DFT results

r²SCAN predicts that tetragonal Al₂Fe₂LaB [P4/mmm] has a largest magnetic moment from the spin density integrated over an atomic sphere of 1.91 Bohr magnetons and a relative energy of the lowest-lying non-altermagnetic spin structure (lowest altermagnet taken as zero) of -90 meV per magnetic atom.
r2SCAN + SOC gives triclinic C₁₄H₁₅N₃O₃ [P1̄] a VB spin splitting of 0.00 meV, a linear spin-splitting coefficient for holes of 0.00 eV Å, a CB spin splitting of 0.00 meV and a linear spin-splitting coefficient of the conduction band of 0.00 eV Å.
HSE gives triclinic C₁₂H₁₄N₂OS [P1̄] a calculated minimum direct band gap of 4.20 eV and a calculated band gap in the presence of spin-orbit coupling of 4.15 eV.
r²SCAN predicts that orthorhombic ZrHfB₃ [Cmcm] has an interband ε2 at 3 eV of 14 and an interband ε2 at 5 eV of 9.2.
r²SCAN gives Ti2BiS [R3m] an electron occupation of the 3p subshell per sulfur atom of 4.5 and a barycentre of the filled part of the S 3p band referenced to the Fermi energy of -6.35 eV.
r²SCAN gives trigonal Cd₂AgCs₃F₉ [P3̄m1] a zz component of the Ag electric-field-gradient tensor in its principal axis system of 0.13 ×10²¹ V/m², an EFG asymmetry (Ag) of 0.00, a zz component of the Cd electric-field-gradient tensor in its principal axis system of -0.32 ×10²¹ V/m² and an EFG asymmetry (Cd) of 0.00.
r²SCAN predicts that PdAg6Au5 [Immm] has a zz component of the Pd electric-field-gradient tensor in its principal axis system of 2.10 ×10²¹ V/m², an EFG asymmetry (Pd) of 0.02, an absolute value of eQV_zz/h at the palladium nucleus of 33.4 MHz and a maximum palladium nuclear quadrupole resonance (NQR) frequency of 10.0 MHz.
r2SCAN+rVV10 predicts that BaIn3Bi [I4mm] has an electron occupation of the 5p subshell per barium atom of 6.0, a barycentre of the filled part of the Ba 5p band referenced to the Fermi energy of -14.56 eV, an electron occupation of the 5s subshell per indium atom of 1.2, a barycentre of the filled part of the In 5s band referenced to the Fermi energy of -5.40 eV, an electron occupation of the 5p subshell per indium atom of 2.1 and an electron occupation of the 6s subshell per bismuth atom of 1.8.
HSE gives orthorhombic K₄OBrCl [Cmcm] a calculated minimum direct band gap of 2.20 eV and a calculated band gap in the presence of spin-orbit coupling of 2.20 eV.
r²SCAN gives tetragonal PuSrNa₂F₈ [I4̄m2] an energy above the convex hull of 1 meV per atom, a cohesive energy Ec of 4.91 eV atom⁻¹, a crystal density of 5.14 g/cc and a ΔHf (incl. SOC) of -3.737 eV atom⁻¹.
r²SCAN predicts that cubic Ir₇Mg₄Sb₆ [Im3̄m] has a reflectivity (450 nm) of 47 %, a reflectivity (550 nm) of 48 %, a reflectivity (633 nm) of 49 % and a reflectivity (650 nm) of 48 %.
r²SCAN gives trigonal ReTl₂F₆ [P3̄m1] an ab-plane hole mass of 19 m_e.
r2SCAN+U predicts that triclinic CoFeP₂O₈ [P1] has a formation enthalpy of -2.01 eV atom⁻¹.
r²SCAN predicts that monoclinic Cu₃Na₂O₄ [C2/m] has a Cu–O nearest-neighbor distance of 1.95 Å and a Na–O nearest-neighbor distance of 2.30 Å.
r2SCAN+rVV10 predicts that monoclinic Cd₂BiNaCl₈ [P2/m] has an effective mass of electrons in the [101] direction of 0.27 m_e, an electron effective mass me* along the b direction of 1.6 m_e and an effective mass mn* for electrons 4° away from [101̄] of 3.3 m_e.
r²SCAN gives rhombohedral K₂HfI₆O₁₈ [R3̄] an I–O nearest-neighbor distance of 1.81 Å, a Hf–O nearest-neighbor distance of 2.07 Å and a K–O nearest-neighbor distance of 2.87 Å.
r²SCAN predicts that monoclinic MnYNa₂Se₄ [P2/m] has a total magnetic moment per atom of 0.50 μB/atom.
r²SCAN gives orthorhombic Ga₄PdLa [Cmcm] an electron occupation of the 4s subshell per gallium atom of 1.1, a barycentre of the filled part of the Ga 4s band referenced to the Fermi energy of -6.20 eV, an electron occupation of the 4p subshell per gallium atom of 1.9 and a barycentre of the filled part of the Ga 4p band referenced to the Fermi energy of -3.20 eV.
r2SCAN+rVV10 shifted to the HSE06 gap gives orthorhombic Bi₂LuLiCs₂ [Ibam] a refractive index for 589 nm light polarised parallel to the a-axis of 3.22, a refractive index nb at 589 nm of 3.08 and a real part of the refractive index for E ∥ c at 589 nm of 4.01.
r²SCAN gives SrEuZrTiO6 [F-43m] an on-site magnetic moment m_Eu of 6.78 Bohr magnetons and an on-site magnetic moment m_Ti of 0.06 Bohr magnetons.
r²SCAN gives orthorhombic AuMg₂Ca [Cmcm] a calculated band gap in the presence of spin-orbit coupling of 0.00 eV.
r2SCAN shifted to the HSE06 gap gives K3TlF4 [I4/mmm] a refractive index for 589 nm light polarised normal to the c axis of 1.62 and a real part of the refractive index for E ∥ c at 589 nm of 1.60.
r2SCAN+rVV10 predicts that orthorhombic CdC₁₀N₂H₈I₂ [Cmmm] has an electron effective mass along [001] of 2.1 m_e, an electron effective mass me* along the b direction of 8.9 m_e and a me*[100] of 20 m_e.
r²SCAN gives tetragonal Pd₃IrSc₄ [P4/mmm] a formation enthalpy of -0.96 eV atom⁻¹.